Calculated properties

HSE gives the (F_O–Al_La) defect complex in hexagonal lanthanum oxide in P-3m1 (charge 0, spin 1/2, on the O site with 6 La at a mean 2.73 Å, about C1 symmetry, nucleus: F with 5 La at 2.56 to 2.91 Å and 1 O at 2.94 Å, part of the defect, 2.72 Å from the atom with the most spin) (remark: the cell is far too small for this state; in a test radical the isotropic part was over 25% off the all-electron value) a principal fluorine-19 hyperfine coupling closest to zero of 4.81 MHz, an intermediate-magnitude principal value of the ¹⁹F hyperfine tensor of 5.58 MHz, a ¹⁹F hyperfine A-tensor eigenvalue with the largest absolute value of 6.37 MHz and an AFC^core(¹⁹F) of 0.20 MHz.